With DFT (PBE), we obtain for the Ta2NbN3 (010) surface (space group Ima2) (13.4 Å film) a N(E) within ~0.2 eV of E_F of 0.354 states/eV per atom.

Calculations on the TiAl (11-20) surface (space group P-6m2) (5.8 Å film) with DFT (PBE) yield a N(E) within ~0.2 eV of E_F of 0.707 states/eV per atom.

With DFT (PBEsol), we obtain for the (100) surface of β-tin-type InSb (space group I-4m2) (8.7 Å film) a N(E) within ~0.2 eV of E_F of 0.391 states/eV per atom.

With DFT (PBEsol), we obtain for a (100) film of Nb2C (about 11 Å thick, with Ta for the outermost Nb) a N(E) within ~0.2 eV of E_F of 0.827 states/eV per atom.

With DFT (PBEsol), we obtain for the (010) surface of GaAlSb2 (space group Cm) (5.5 Å film) a N(E) within ~0.2 eV of E_F of 0.358 states/eV per atom.

With rev-vdW-DF2, we obtain for NbSnS4 (space group P2/m) a N(E) within ~0.2 eV of E_F of 0.448 states/eV per atom.

With DFT (PBEsol), we obtain for the TaWMo (100) surface (space group Fmm2) (8.0 Å film) a N(E) within ~0.2 eV of E_F of 1.022 states/eV per atom.

Calculations on the (100) surface of D022 VAl3 (space group I4/mmm) (7.5 Å film) with r2SCAN meta-GGA yield a N(E) within ~0.2 eV of E_F of 0.461 states/eV per atom, an electron spin polarization in an energy window around E_F of -28.06 % and a maximum spin magnetic moment on a single atom of 1.584 μ_B.

Calculations on the ZrCuSiAs (100) surface (space group P4/nmm) (7.3 Å film) with optB88-vdW yield a N(E) within ~0.2 eV of E_F of 0.512 states/eV per atom.

With PBE+D3(BJ), we obtain for the CuO (101) surface (space group P42/mmc) (10.2 Å film) a N(E) within ~0.2 eV of E_F of 0.625 states/eV per atom.

Calculations on a (111) film of LiAl3 (about 12 Å thick) with r²SCAN+D4 (remark: doubtful) yield a N(E) within ~0.2 eV of E_F of 0.374 states/eV per atom.

With r²SCAN+SOC, we obtain for the AuSn2 (111) surface (space group Fm-3m) (11.6 Å film) a N(E) within ~0.2 eV of E_F of 0.370 states/eV per atom.

With DFT (PBEsol), we obtain for the Pt2Mo-type VNi2 (001) surface (space group Immm) (18.8 Å film) a N(E) within ~0.2 eV of E_F of 1.049 states/eV per atom.

Calculations on hexagonal ReB2 with DFT (PBEsol) yield a N(E) within ~0.2 eV of E_F of 0.212 states/eV per atom.

Calculations on a sheet of NbSe2 (space group P63/mmc) (2 layers) with optB88-vdW yield a N(E) within ~0.2 eV of E_F of 0.944 states/eV per atom.

With revPBE, we obtain for the (10-10) surface of TaN (space group P-62m) (11.9 Å film) a N(E) within ~0.2 eV of E_F of 0.327 states/eV per atom.

Calculations on the L10 PtPd (101) surface (space group P4/mmm) (13.5 Å film) with DFT (PBEsol) yield a N(E) within ~0.2 eV of E_F of 1.908 states/eV per atom.

With DFT (PBEsol), we obtain for the WMoSi4 (110) surface (space group Cmme) (5.9 Å film) a N(E) within ~0.2 eV of E_F of 0.445 states/eV per atom.

With DFT (PBE), we obtain for the TaNb3O8 (010) surface (space group Cmmm) (7.0 Å film) a N(E) within ~0.2 eV of E_F of 0.588 states/eV per atom.

With DFT (PBEsol), we obtain for TiWAgCu2 (space group I4mm) a N(E) within ~0.2 eV of E_F of 0.857 states/eV per atom.

With DFT (PBEsol), we obtain for the (100) surface of PtCu (space group C2/m) (14.6 Å film) a N(E) within ~0.2 eV of E_F of 0.840 states/eV per atom.

With DFT (PBEsol), we obtain for the (0001) surface of hcp Ru (space group P63/mmc) (4.2 Å film) a N(E) within ~0.2 eV of E_F of 1.339 states/eV per atom.

Calculations on the CuAl3 (010) surface (space group C2/m) (4.2 Å film) with r2SCAN meta-GGA (remark: doubtful) yield a N(E) within ~0.2 eV of E_F of 0.398 states/eV per atom.

With r2SCAN meta-GGA, we obtain for the (001) surface of B20 NiSi (space group P213) (6.8 Å film) a N(E) within ~0.2 eV of E_F of 0.352 states/eV per atom.